Computed values

r2SCAN+D3(BJ)-ATM+SOC predicts that Sc2In3N5 in R3m (remark: doubtful: it includes the strain energy of another functional's geometry) has a formation energy from the elements of -0.83 eV/atom.
r²SCAN gives CaZnGe in P6_3/mmc a calculated energy gap of 0.00 eV.